## Lu2Zr2Ag (I4/mmm), on the lattice of Sc2Zr2Ag
r2SCAN meta-GGA results
remark: without LO-TO splitting
highest-frequency Γ mode without LO–TO splitting: 180 cm^-1